Computed values

| Formula | Symmetry | Functional | Result |
|---|---|---|---|
| orthorhombic PtSc3Si3 | #62 | r2SCAN | total DOS at the Fermi energy calculated with SOC 0.54 per eV per atom; E_coh (SOC) 5.50 eV/atom |
| orthorhombic AuAsTe | #46 | r2SCAN+rVV10 | total DOS at the Fermi energy calculated with SOC 0.30 per eV per atom |
| tetragonal Al3Au4 | #139 | r2SCAN | total DOS at the Fermi energy calculated with SOC 0.15 per eV per atom |
| tetragonal Cu4PtNi4 | #139 | r2SCAN | total DOS at the Fermi energy calculated with SOC 0.84 per eV per atom; E_coh (SOC) 4.32 eV/atom |
| tetragonal PtFeLa2N | #123 | r2SCAN | total DOS at the Fermi energy calculated with SOC 0.50 per eV per atom; E_coh (SOC) 5.43 eV/atom |
| tetragonal ZnAu12Cu3 | #123 | r2SCAN | total DOS at the Fermi energy calculated with SOC 0.29 per eV per atom |
| hexagonal Bi2In | #191 | r2SCAN+rVV10 | total DOS at the Fermi energy calculated with SOC 0.53 per eV per atom |
| hexagonal WTaSe4 | #187 | r2SCAN+rVV10 | total DOS at the Fermi energy calculated with SOC 0.32 per eV per atom |
| tetragonal CuRh4La2Sb3 | #115 | r2SCAN | total DOS at the Fermi energy calculated with SOC 0.45 per eV per atom |
| orthorhombic WV6Nb | #38 | r2SCAN | total DOS at the Fermi energy calculated with SOC 1.28 per eV per atom; E_coh (SOC) 5.21 eV/atom |
| trigonal Au3Sb2 | #164 | r2SCAN | total DOS at the Fermi energy calculated with SOC 0.48 per eV per atom |
| orthorhombic Zn2IrTi | #59 | r2SCAN | total DOS at the Fermi energy calculated with SOC 0.40 per eV per atom; E_coh (SOC) 4.02 eV/atom |